{"formula": "RhPtCuAl₃", "sg": "Pmmm", "xc": "PET-OMAD-S (machine-learned potential)", "formation energy [eV per atom]": -0.45}
{"formula": "BaSr2Sn3O9", "sg": "P4/mmm", "case": "-1.5% biaxial strain in the (001) plane", "xc": "HSE06@PBE", "calculated direct gap Eg,dir [eV]": 3.952}
{"formula": "ordered PtGe₀.₅Si₀.₅", "sg": "P4/mmm", "xc": "WC", "DOS within ~0.2 eV of EF [states/eV per atom]": 0.498, "average electron speed at the Fermi level [10⁵ m/s]": 6.262}
{"formula": "ordered Ge₀.₅Si₀.₅O₂", "sg": "Cmmm", "xc": "PBE+D3(BJ)", "lowest optical phonon frequency at Γ (imaginary shown as negative) [1/cm]": 166.8}